Within HISS, tetragonal PrZnSbO in P4/nmm, #129 is found to have a magnetic moment of 0.50 μ_B/atom.
Within r2SCAN+SOC, the (010) surface of Sc5BiSe4 in Immm (8.3 Å film) is found to have a DOS within ~0.2 eV of EF of 0.540 states/eV per atom.
Within DD-RSH-CAM, Sn substituting for As (site 1 of 2) in In2Al2PAs3 in Amm2 (1 in 12) is found to have a computed max. energy gap near EF of 0.552 eV and a computed E_LUMO − E_HOMO of 0.000 eV.
Within r2SCAN+D3(BJ), a neutral Pt interstitial in BaPt2Al2 in P4/nmm (30-atom cell) is found to have a DOS within ~0.4 eV of EF of 0.480 states/eV per atom.
Within r2SCAN meta-GGA, tetragonal ordered Sr0.5Ca0.5S in I4_1/amd, #141 is found to have a mean atomic volume of 25.5 Å³ per atom.
Within HSE06 hybrid DFT, rhombohedral Hf2Mn3Ge in R-3m, #166 is found to have a DOS within ~0.4 eV of EF of 0.550 states/eV per atom, a spin polarization ratio near the Fermi energy of -33.60 % and a highest spin magnetic moment among all atomic sites of 3.271 Bohr magnetons.
The (110) facet of tetragonal Nb3Ir4Zn in P4/mmm, #123 (t_film = 6.1 Å) was studied in HSE12, where its DOS within ~0.2 eV of EF equals 0.598 states/eV per atom.
O substituting for F in LiScTl2F6 in Fm-3m (1 in 18) was studied in r2SCAN meta-GGA, where its total spin moment per cell equals 1 Bohr magnetons and its highest spin magnetic moment among all atomic sites equals 0.728 Bohr magnetons.